O-vacancy defect in an a-Ga-Zn-O film composition of Ga:Zn = 1:5 (atomic), averaged across samples, EF at the CBM, relative to half the O₂ energy by HSE06 (relaxed in HSE06) (remark: a learned potential made the glass; not checked against measurements) => minimum formation energy among the sites for charge +2 2.85 eV, minimum formation energy among the sites for charge 0 2.71 eV
interstitial H in amorphous Ga-Zn oxide (Ga:Zn = 5:1), 174-atom sample no. 7, Fermi level at the conduction band minimum, against ½H2 by DFT (r2SCAN) (remark: a learned potential made the glass; not checked against measurements) => minimum formation energy among the sites for charge +1 -0.35 eV, minimum E_form over sites (q = -1, non-hydride structures omitted at q = -1) 0.75 eV
an O vacancy in amorphous InGaZnO4 of low density (4.75 g/cm³), 168-atom sample no. 8, Fermi level at the conduction band minimum, against ½O2 by HSE06 (relaxed in HSE06) (remark: a learned potential made the glass; not checked against measurements; corrected for the glass's own relaxation) => minimum formation energy among the sites for charge +2 2.74 eV
hydrogen interstitial defect in a-In-Ga-O, In/Ga = 3/1, N = 180 atoms, sample 2, EF − E_CBM = 0, with respect to ½H₂ by DFT (r2SCAN) (remark: a learned potential made the glass; not checked against measurements) => minimum formation energy among the sites for charge +1 -1.59 eV, minimum E_form over sites (q = -1, non-hydride structures omitted at q = -1) 1.14 eV
hydrogen interstitial defect in a-In-Zn-O, In/Zn = 2/1, N = 168 atoms, sample 8, EF − E_CBM = 0, with respect to ½H₂ by DD-PBE0 (remark: a learned potential made the glass; not checked against measurements) => minimum E_form over sites (q = -1, non-hydride structures omitted at q = -1) 0.81 eV, formation energy E_f at the most favorable site for OH with two neighboring trapped electrons at charge -1 0.15 eV
H_i in a-In-Ga-Zn-O (In:Ga:Zn = 4:2:3), N = 168 atoms, sample 2, EF − E_CBM = 0, with respect to ½H₂ by DFT (r2SCAN) (remark: a learned potential made the glass; not checked against measurements; the trap may ionise in a larger cell) => formation energy E_f at the most favorable site for OH with two neighboring trapped electrons at charge -1 0.56 eV
an O vacancy in amorphous In-Ga-Zn oxide (In:Ga:Zn = 1:2:1), 171-atom sample no. 3, Fermi level at the conduction band minimum, against ½O2 by hybrid DFT (HSE06) (remark: a learned potential made the glass; not checked against measurements; corrected for the glass's own relaxation) => minimum formation energy among the sites for charge +2 2.52 eV
V_O in a-In-Ga-Zn-O (In:Ga:Zn = 1:4:1), averaged across samples, EF at the CBM, relative to half the O₂ energy by HISS (remark: a learned potential made the glass; not checked against measurements) => minimum formation energy among the sites for charge +2 3.66 eV, minimum formation energy among the sites for charge 0 2.88 eV
H_i in a-In-Ga-Zn-O (In:Ga:Zn = 2:1:1), N = 171 atoms, sample 2, EF − E_CBM = 0, with respect to ½H₂ by HISS (remark: a learned potential made the glass; not checked against measurements) => minimum formation energy among the sites for charge +1 -0.66 eV, minimum E_form over sites (q = -1, non-hydride structures omitted at q = -1) 0.38 eV, formation energy E_f at the most favorable site for OH with two neighboring trapped electrons at charge -1 -0.58 eV
V_O in a-In-Ga-Zn-O (In:Ga:Zn = 2:1:3), N = 162 atoms, sample 4, EF − E_CBM = 0, with respect to ½O₂ by HSE06 (relaxed in HSE06) (remark: a learned potential made the glass; not checked against measurements; corrected for the glass's own relaxation) => minimum formation energy among the sites for charge +2 1.42 eV
O-vacancy defect in an a-Ga-Zn-O film composition of Ga:Zn = 2:1 (atomic), N = 168 atoms, sample 5, EF − E_CBM = 0, with respect to ½O₂ by DFT (r2SCAN) (remark: a learned potential made the glass; not checked against measurements; corrected for the glass's own relaxation) => minimum formation energy among the sites for charge 0 3.05 eV
V_O in a-In-Ga-Zn-O (In:Ga:Zn = 2:3:1), N = 174 atoms, sample 1, EF − E_CBM = 0, with respect to ½O₂ by hybrid DFT (HSE06) (remark: a learned potential made the glass; not checked against measurements) => minimum formation energy among the sites for charge +2 2.07 eV, minimum formation energy among the sites for charge 0 2.54 eV